Simulation summary

* Zn segregated at the Σ5 (210)[001] symmetric tilt grain boundary in fcc Rh, solute on the Rh site 1.8 Å away from the interface plane, boundary area of 0.81 nm² per solute atom: r²SCAN (remark: this method missed its lab check) energy of the segregated solute minus that of the solute on a substitutional site in bulk Rh -0.09 eV